First-principles data

[r2SCAN meta-GGA] Ni2La3Si2N3 [I4/mmm]: ε2^inter(0.5 eV) = 6.1, ε2^inter(0.75 eV) = 2.8, ε2^inter(1 eV) = 3.1, ε2^inter(1.25 eV) = 2.8, ε2^inter(1.5 eV) = 5.5, ε2^inter(2 eV) = 5.3
[r2SCAN meta-GGA] titanium monophosphide [P6_3/mmc]: colour parameter L* = 75, a* coordinate in CIELAB color space = 2, CIE b* = 4, CIE 1976 a,b chroma = 5
[r2SCAN meta-GGA] ZnAg8Ca3 [R3m]: Ca-3d N(EF) per eV per Ca atom = 0.53, Ag-4d N(EF) per eV per Ag atom = 0.049, Zn-3d N(EF) per eV per Zn atom = 0.003
[r2SCAN meta-GGA] Zr4O5N2 [P1]: ΔEf = -3.12 eV atom⁻¹
[r2SCAN meta-GGA] Pt6NiZr [C2/m]: magnetic moment = 0.13 Bohr magnetons per atom
[r2SCAN meta-GGA] ZnCrY2C [P4/mmm]: nearest-neighbour Cr–C distance = 1.94 Å, nearest-neighbour Y–C distance = 2.50 Å, nearest-neighbour Y–Zn distance = 3.16 Å
[r2SCAN meta-GGA] In5Zn2Mg4 [P2/m]: nearest-neighbour Zn–Zn distance = 2.56 Å, nearest-neighbour Zn–In distance = 2.85 Å, nearest-neighbour Mg–Zn distance = 2.86 Å, nearest-neighbour Mg–In distance = 3.08 Å
[r2SCAN meta-GGA] IrTlTeO6 [Imma]: nearest-neighbour Ir–O distance = 1.90 Å, nearest-neighbour Te–O distance = 1.92 Å, nearest-neighbour Tl–O distance = 3.01 Å
[r2SCAN+rVV10] Ac3NaS4 [Pm-3m]: calculated band-gap energy = 0.00 eV
[r2SCAN meta-GGA] Ga3IrMg2 [R-3m]: intraband plasma frequency = 5.19 eV, rms band velocity at the Fermi level = 6.87 ×10⁵ m/s, product of electrical resistivity ρ and carrier mean free path λ = 13.8 ×10⁻¹⁶ Ω m², lowest Drude plasma frequency = 5.06 eV, largest principal value of ωp = 5.25 eV, ρλ product along the best axis = 13.5 ×10⁻¹⁶ Ω m²
[r2SCAN meta-GGA] GaRh6Sc5 [Immm]: density of states at the Fermi energy = 0.21 per eV per atom
[r2SCAN meta-GGA] Sn3Sc5S [P6_3/mcm]: G-modulus = 60.8 GPa, Young's modulus = 147 GPa, lateral contraction ratio ν = 0.21, D_calc = 5.21 g cm⁻³, bulk modulus −V(∂P/∂V) = 82.1 GPa, universal elastic anisotropy index = 0.08
[r2SCAN meta-GGA] Al7Pd2Sc3 [R-3m]: Vzz at the Pd nucleus = 1.01 ×10²¹ V/m², EFG asymmetry parameter η at the Pd site = 0.00, absolute value of the nuclear quadrupole coupling constant of palladium = 16.1 MHz, highest nuclear quadrupole resonance frequency of palladium = 4.83 MHz
[r2SCAN+rVV10] C12H21NO [P2_1]: average QTAIM atomic volume of C = 8.6 Å^3, average QTAIM atomic volume of H = 6.4 Å^3, average QTAIM atomic volume of O = 16.2 Å^3, average QTAIM atomic volume of N = 9.7 Å^3
[r2SCAN meta-GGA] Pd2Sc2Y [P4/mbm]: unscreened plasma energy of the conduction electrons = 2.48 eV, lowest principal unscreened plasma frequency = 2.08 eV, first (lowest) plasmon energy = 10.20 eV, −Re(ε)/Im(ε) at a wavelength of 633 nm = 0.30, solar absorptance αs (opaque) = 42 %, visible transmittance T_vis at a film thickness of 10 nm = 35 %
[r2SCAN meta-GGA] Ca3ScPd4 [P4/mmm]: Vzz at the Sc nucleus = 1.17 ×10²¹ V/m², EFG asymmetry parameter η at the Sc site = 0.00, absolute value of the nuclear quadrupole coupling constant of scandium = 6.24 MHz, highest nuclear quadrupole resonance frequency of scandium = 1.34 MHz